* Ti2Rh4NiPd (Cmmm): PET-OMat-S (machine-learned potential) energy relative to the composition-weighted average of TiRh2Ni and TiRh2Pd in their P4/mmm forms 3.803 meV/atom